| Compound | Space group | System | Functional | Remark | Result |
|---|---|---|---|---|---|
| Nb | Im-3m | interstitial Rh | RPBE on r2SCAN geometries | not checked against measurements | solution energy of Rh relative to bulk Rh 2.00 eV |
| interstitial Co in OSG (SiCOH) (a quarter of bridging linkages CH2) | - | charge +1, Fermi level at mid-gap, mean over cells' lowest sites | HSE06 on r2SCAN geometries | not checked against measurements; the glass is a bond-switching model | solution energy referenced to the isolated Co atom -1.24 eV |